First-principles data

wurtzite GaN in P63mc, Ru-on-Ga substitution, charge +2, spin 1/2, about Cs symmetry, nucleus: N with 1 Ru at 1.93 Å and 3 Ga at 2.02 to 2.03 Å, 1.93 Å from the atom with the most spin
functional: HSE06
principal ¹⁴N hyperfine value (smallest in size): -2.97 MHz
principal ¹⁴N hyperfine value (middle in size): -4.23 MHz
principal ¹⁴N hyperfine value (largest in size): 8.96 MHz
core-polarization part of the isotropic ¹⁴N hyperfine coupling: -2.88 MHz

a 5-atom Pt cluster on β-Si3N4(10-10) with 4.5 NH2 and 4.5 NH per nm², unreacted with the surface
functional: r²SCAN+rVV10
remark: this method missed its lab check; may include a change of the surface itself; an atom lies within the surface; a lower flat form between the capping groups may have been missed; the flat form isn't level
energy of the heaped or upright form less the flat-lying form: 0.06 eV

amorphous InGaO_x (In/Ga = 1/5), Ga atom (with a share of the trapped electrons; neighbours O at 1.84, 1.86 and 1.87 Å; nearest metal In at 2.58 Å; 1.82 Å from the defect) at an O vacancy holding one H (charge -1; as H on metal; the missing O was bonded to 1 In and 2 Ga; nearest metals Ga at 1.8 Å, In at 2.1 Å, Ga at 2.1 Å, Ga at 3.4 Å and Ga at 3.6 Å)
functional: r2SCAN
remark: a learned potential made the glass; metals trap two of the electrons, and in HSE06 such forms are almost never as stable as charge +1
gain of s electrons in the atom's sphere (relative to the same atom without the defect): 0.05

C in Fd-3m, W on C's site, charge -1, spin 1/2, about D2d symmetry, nucleus: C with 4 C at 1.50 to 1.56 Å, 2.6 Å from the atom with the most spin, mean of 8 alike
functional: HSE06
isotropic ¹³C hyperfine coupling a: 11.6 MHz
axial ¹³C hyperfine coupling b (A∥ = a + 2b): 1.28 MHz
net spin on the atom (in its Voronoi cell): 0.009 electrons
net s spin on the atom (in its PAW sphere): 0.002 electrons
net p spin on the atom (in its PAW sphere): 0.004 electrons

the reaction Mo(C6H6)(CO)3* → Mo(cyclo[CCHCHCHCHCH])(CO)3* + H* on Mo(110) precovered with 9.1 CO per nm², 1.75 nm² cell
functional: harmonic transition-state theory on RPBE//rev-vdW-DF2
remark: the barrier may be too high, as the path starts above the reactants' lowest state; may be too fast, as any rise to the separated fragments isn't counted
log10 of the forward rate constant in s⁻¹ (200 °C): -17.6
log10 of the forward rate constant in s⁻¹ (300 °C): -12.0
log10 of the forward rate constant in s⁻¹ (400 °C): -8.1

Si_Al at the coincidence-site-lattice interface between Al-terminated θ-CuAl2(001) and N-terminated WC-type TaN(0001), area per solute 1.08 nm², supercell with 3:15 surface cells, rotation angle 15°, in-plane strains in TaN of 0.1% and -3.7%
functional: RPBE
remark: not checked against measurements; an idealized interface, with no sites tried inside the TaN
segregation energy from a substitutional site in bulk CuAl2 (negative if bound) (most stable site): -0.32 eV

wurtzite ZnO, Zn monovacancy paired with a S-on-O substitution, minimum-energy configuration at every charge state
functional: HSE06
remark: not checked against measurements
relaxation volume (charge +1, Fermi level at the valence band top): 9.5 Å³
relaxation volume (charge +1, Fermi level at the conduction band bottom): 12.1 Å³
slope of the formation energy with tensile biaxial strain in the (001) plane (charge +1, Fermi level at the valence band top): -114 meV/%
slope of the formation energy with tensile strain under uniaxial stress along [100] (charge +1, Fermi level at the valence band top, minimum over orientations): -56 meV/%
slope of the formation energy with tensile strain under uniaxial stress along [100] (charge +1, Fermi level at the valence band top, maximum over orientations): -1 meV/%

Ga-doped wurtzite CdS (P6₃mc) with 6.25% of the Cd sites replaced by Ga (1.2×10²¹ cm⁻³), periodically arranged neutral impurities, cell dimensions from r2SCAN+rVV10 for the undoped crystal, no spin-orbit interaction
functional: HSE06 on r²SCAN geometries
remark: this method missed its lab check
optical effective mass along c (undoped host with as many electrons in rigid bands): 0.460 m_e
optical effective mass perpendicular to c (undoped host with as many electrons in rigid bands): 0.493 m_e

amorphous InGaZnO4 cooled from the melt at 270 K/ps, O vacancy (charge +1; the missing O was bonded to 2 In and 1 Ga; nearest metals In at 1.1 Å, In at 2.4 Å, Ga at 2.9 Å, Ga at 3.3 Å and Zn at 3.7 Å)
functional: HSE06
remark: not checked against measurements; a learned potential made the glass; the structure isn't a minimum in HSE06
energy relative to the mean of the two neighbouring charge states (positive if this form is never stable): 0.78 eV

SiO2/4H-SiC(11-20) stack, O atom (bonded to 3 Si at 1.82 to 1.84 Å; 0.3 Å from the defect's centre; 2.5 Å into the 4H-SiC from the interface) at a C vacancy (charge +1; spin moment 1 μB; 2.2 Å into the 4H-SiC from the interface) in a stack
functional: PBEsol ΔSCF on HSE06 geometries
remark: atoms' shifts narrowly missed their lab check; one small model of the interface; the mean of any spin-split line; atoms move off their sites
core-level O 1s binding-energy shift (relative to the same atom without the defect): 1.74 eV

diffusion of the pair of substitutional B and a vacancy on Si sites along the (112)[1-10] symmetric tilt grain boundary in C11b MoSi2
functional: RPBE
remark: not checked against measurements
migration barrier (along [1-10]): 2.03 eV
migration barrier (along [11-1]): 2.26 eV
migration barrier in the easiest direction minus the bulk's: 1.48 eV
migration barrier in the easiest direction minus the bulk's, plus the segregation energy: -1.43 eV

wurtzite BeO in P63mc, interstitial N, charge -1, no free-carrier scattering, averaged over directions
functional: r²SCAN + T-matrix and Boltzmann transport
remark: this method missed its lab check on dopants that give free carriers; the defect's scattering is probably a little low
lattice thermal conductivity at 300 K (1e17 defects/cm³): 353 W/(m K)
lattice thermal conductivity at 300 K (1e18 defects/cm³): 347 W/(m K)
lattice thermal conductivity at 300 K (1e19 defects/cm³): 303 W/(m K)
lattice thermal conductivity at 300 K (1e20 defects/cm³): 155 W/(m K)
lattice thermal conductivity at 300 K (1e21 defects/cm³): 47.1 W/(m K)

amorphous 1:3:6 indium-gallium-zinc oxide, O atom (bonded to 1 Ga and 2 Zn; 3.01 Å from the defect) (the higher in shift of 2 such) at an O vacancy holding one H (charge -1; as H on metal; the missing O was bonded to 1 Ga and 2 Zn; nearest metals Ga at 1.8 Å, Zn at 1.9 Å, Zn at 2.5 Å, Ga at 2.9 Å and Zn at 3.4 Å)
functional: r2SCAN
remark: not checked against measurements; a learned potential made the glass; it may ionize in a larger cell; metals trap two of the electrons, and in HSE06 such forms are almost never as stable as charge +1; without the cell's charged background, about 0.2 eV higher per unit of positive charge; with the core hole its sign may differ
initial-state O 1s binding-energy shift (relative to its element's mean in the defect-free film): -0.10 eV
initial-state O 1s binding-energy shift (relative to the same atom without the defect): 0.26 eV

dissociation of adsorbed CH3CCHC into adsorbed CH2CCHC and H on Rh(100)
functional: optB88-vdW//rev-vdW-DF2
remark: not checked against measurements
reaction energy (each species adsorbed separately): -0.06 eV

a free-standing (001) film of 6 cation layers cut from polar orthorhombic (Pca21) HfO2, polar axis c, with 3 H2O taken up on each face per 26 Å² cell, faces named by its polarization as cut
functional: r²SCAN+rVV10
remark: not checked against measurements; the film left that phase as it relaxed, and what it became depends on the search
excess stress per face along the cell's 5.01 Å edge (positive if tensile): -7.61 N/m
excess stress per face perpendicular to the cell's 5.01 Å edge (positive if tensile): -8.11 N/m
magnitude of the shear excess stress per face along the cell's 5.01 Å edge: 0.03 N/m

Sb_4 cluster on TiN(111) with O at 100% of the next-layer N sites, most stable of the structures adsorbed flat
functional: r²SCAN+rVV10
remark: an idealized termination; the flat form isn't level
shortest Sb-Sb distance within the cluster: 2.87 Å
shortest distance to a surface O atom: 2.08 Å
net Bader charge on the cluster: 1.41 e
net Hirshfeld spin moment on the cluster: 0.0 μB
adhesion energy against the free cluster frozen in this shape (positive if bound): 1.48 eV

Si-O bond-breaking step in the wet etch of Si(CH3)2(OH)-OSiH3 (low-k organosilicate glass cluster model) by aqueous HF with H3PO4, 1 M pre-complexed etchant, +3 explicit H2O, associative route
functional: B3LYP-D4/C-PCM
remark: this method missed its lab check
Gibbs energy rise at 25 °C (between the two points that set ωB97M-V's barrier): 77.9 kJ/mol

rutile GeO2 in P42/mnm, interstitial Pt, with the pure elements as reservoirs
functional: rev-vdW-DF2 with HSE06 band edges
remark: a lower state may be missing; an unsure finite-size correction; not checked against measurements
formation energy with Fermi level in mid gap: 6.76 eV
most stable charge with Fermi level in mid gap: 3 e

B diffusion along the Σ19 (116)[1-10] symmetric tilt grain boundary in bcc W
functional: RPBE
remark: the same calculation in r2SCAN missed its lab check; may depend on the cell's width
migration barrier of the interstitial B (along [33-1]): 3.46 eV

MgZnSe2 in P-4m2, Cr on Mg's site, an ordered alloy
functional: DD-RSH-CAM
distance from the Cr atom to its nearest neighbour, Se (charge +1): 2.45 Å
displacement of the Cr atom from the lattice site (charge +1): 0.10 Å
distance from the Cr atom to its nearest neighbour, Se (charge 0): 2.55 Å
displacement of the Cr atom from the lattice site (charge 0): 0.02 Å
distance from the Cr atom to its nearest neighbour, Se (charge -1): 2.58 Å
displacement of the Cr atom from the lattice site (charge -1): 0.04 Å

hexagonal VSi2 in P6222, C40 phase, under uniaxial tensile stress along [2-1-10]
functional: r2SCAN
remark: run without spin, though a magnetic state lies lower at the highest stress
lowest phonon frequency (over a small supercell's wavevectors without the translations, negative if imaginary, at 15% tensile strain): 1.96 THz

Se-substituted AlAs (F-43m, As-site dopant fraction 6.25%, dopant concentration 1.4×10²¹ cm⁻³), neutral dopants arranged periodically, fixed undoped r2SCAN cell, without spin-orbit interaction
functional: LAK on r²SCAN geometries
remark: the same calculation in HSE06 missed its lab check
computed change in the band gap on doping (between the host-like band edges): 0.054 eV

(101)-oriented alpha-cristobalite SiO2 with a silanol number of 4.9 OH/nm2 (all single silanols), reaction O-GeF3* + H2O → O-GeF2(OH)* + HF (co-reactant's ligand exchange; following O-H* + GeF4 → O-GeF3* + HF; the grafted Ge is bonded to one O of the surface), in-plane supercell area of 1.63 nm²
functional: transition-state theory on rev-vdW-DF2//r²SCAN+rVV10
remark: r2SCAN+rVV10 missed its lab check on barriers; a higher saddle may lie on the way; the products lie above the transition state
log10 of the rate of crossing the barrier in s⁻¹ (from the gas at 1 Torr, per free site, 200 °C): 4.6
log10 of the rate of crossing the barrier in s⁻¹ (from the gas at 1 Torr, per free site, 300 °C): 3.8
log10 of the rate of crossing the barrier in s⁻¹ (from the gas at 1 Torr, per free site, 400 °C): 3.2
log10 of the rate constant of crossing the barrier in s⁻¹ (from the adsorbed state, 100 °C): 8.7
log10 of the rate constant of crossing the barrier in s⁻¹ (from the adsorbed state, 200 °C): 9.3
log10 of the rate constant of crossing the barrier in s⁻¹ (from the adsorbed state, 300 °C): 9.8

interstitial oxygen in amorphous indium gallium oxide (In:Ga = 1:2), per-site values, averaged
functional: HSE06
remark: a learned potential made the glass; not checked against measurements; it may sooner change its charge at some sites; a lower hop is often missed
lowest single-hop barrier (charge -2, the spare oxide ion moves on): 1.07 eV

amorphous 10:1:1 indium-gallium-zinc oxide, Ga atom (neighbours O at 1.85, 1.85, 2.03 and 2.13 Å; H at 1.64 Å; nearest metal In at 3.03 Å; 1.64 Å from the defect) at an O vacancy holding one H (charge +1; as H on metal; the missing O was bonded to 3 In and 1 Ga; nearest metals Ga at 1.8 Å, In at 2.2 Å, In at 2.5 Å, In at 2.8 Å and In at 3.6 Å)
functional: r2SCAN
remark: such values missed their lab check; a learned potential made the glass; the structure isn't a minimum in HSE06
quadrupole coupling C_Q of ⁷¹Ga: 17.1 MHz
field-gradient asymmetry η: 0.46

monoclinic Ga2O3, Ge-on-Ga substitution paired with a C-on-O substitution, charge 0, spin 1/2, on the Ga site with 4 O at a mean 1.84 Å and the O site with 3 Ga at a mean 1.87 Å, about C1 symmetry, nucleus: O with 3 Ga at 1.85 to 1.94 Å, 2.96 Å from the atom with the most spin
functional: r²SCAN on HSE06 geometries
quadrupole coupling eQVzz/h of ¹⁷O: 6.46 MHz
net spin on the atom (in its Voronoi cell): 0.033 electrons

4H-SiC, Re-on-Si substitution, 4H polytype, charge -1, on the Si site with 4 C at 1.89 to 1.90 Å, atom: Si with 4 C at 1.83 to 1.89 Å, 3.1 Å from the defect
functional: HSE06 ΔSCF on r²SCAN geometries
remark: such values missed their lab check; the frozen core may make Si's shifts 10 to 20% too large
core-level Si 2p binding-energy shift (relative to the same site in the perfect crystal): -0.61 eV
core-level Si 2p binding-energy shift (relative to the mean over Si's sites in the perfect crystal): -0.63 eV

cubic Y2O3 in Ia-3, interstitial H atom paired with a Ge-on-Y substitution, charge +1, spin 1/2, on the Y site with 6 O at a mean 2.28 Å, about C1 symmetry, nucleus: O with 1 H at 0.98 Å and 3 Y at 2.25 to 2.38 Å, 3.07 Å from the atom with the most spin
functional: HSE06
remark: this charge is never the stable one
isotropic ¹⁷O hyperfine coupling a: -34.7 MHz
axial ¹⁷O hyperfine coupling b (A∥ = a + 2b): -10.8 MHz
quadrupole coupling eQVzz/h of ¹⁷O: -7.32 MHz
field-gradient asymmetry η: 0.04
net spin on the atom (in its Voronoi cell): 0.059 electrons
net s spin on the atom (in its PAW sphere): 0.004 electrons

the reaction Si2H6* → 2 SiH3* on Ni/Si-terminated NiSi(111) precovered with 6.9 Cl per nm², 1.16 nm² cell
functional: rev-vdW-DF2
remark: this method missed its lab check on clean surfaces' barriers; the surface itself rearranges; the layer rearranges into a higher form than its reference, and a lower one may exist; only an estimate, as no saddle converged
activation barrier from the adsorbed reactant: 1.27 eV
reverse activation barrier from the separately adsorbed products: 1.83 eV
energy of the transition state relative to the gas-phase reactant: 0.79 eV

gaseous CF3CH2CF3, name: 1,1,1,3,3,3-hexafluoropropane
functional: G0W0@ωB97X-D3(BJ)//ωB97X-D3(BJ)
remark: not checked against measurements
binding energy of occupied level 11 (counted from the highest, with levels of like energy grouped): 20.2 eV
binding energy of occupied level 12 (counted from the highest, with levels of like energy grouped): 20.9 eV
binding energy of occupied level 13 (counted from the highest, with levels of like energy grouped): 20.9 eV
binding energy of occupied level 14 (counted from the highest, with levels of like energy grouped): 23.0 eV
binding energy of occupied level 15 (counted from the highest, with levels of like energy grouped): 24.2 eV
binding energy of occupied level 16 (counted from the highest, with levels of like energy grouped): 27.2 eV

H3O⁺-mediated hydrolytic cleavage of the Si–Si bond in the silicon model cluster SiHF2-SiH3 in aqueous acid, 3 additional explicit water molecules, 1 M etchant, direct pathway without an adduct, not the lowest path found
functional: DLPNO-CCSD(T)/CBS//B3LYP-D4 plus ωB97M-V/SMD solvation
remark: this method missed its lab check; probably too high, as the hydronium must stay beside the bond
Gibbs energy barrier at 25 °C (largest rise from the reactants or any minimum reached first): 167.7 kJ/mol

Ge(100)-(2×1), with one H on each dimer atom, reaction Ge-H* + AlMe3 → Ge-Me* + AlHMe2 (ligand's swap with surface hydrogen), 1.28 nm² cell
functional: transition-state theory on HSE06-D3(BJ)//r²SCAN+rVV10
remark: not checked against measurements
log10 of the rate of crossing the barrier in s⁻¹ (from the gas at 1 Torr, per free site, 100 °C): -6.2
log10 of the rate of crossing the barrier in s⁻¹ (from the gas at 1 Torr, per free site, 200 °C): -5.1
log10 of the rate of crossing the barrier in s⁻¹ (from the gas at 1 Torr, per free site, 300 °C): -4.3
log10 of the rate of crossing the barrier in s⁻¹ (from the gas at 1 Torr, per free site, 400 °C): -3.8
log10 of the rate constant of crossing the barrier in s⁻¹ (from the adsorbed state, 100 °C): -2.2
log10 of the rate constant of crossing the barrier in s⁻¹ (from the adsorbed state, 200 °C): 0.8